First-principles data

Crystal	Space group	Theory	Remark	Formation energy [eV/atom]
rhombohedral AlB3N2Sb2	R3m	RPBE	doubtful: it includes the strain energy of another functional's geometry	0.36